Computed values

| crystal | space group | theory | density of states within about 0.4 eV of the Fermi level [states/eV per atom] |
|---|---|---|---|
| Ca₅Mg | P4/mmm, #123 | rev-vdW-DF2 | 1.138 |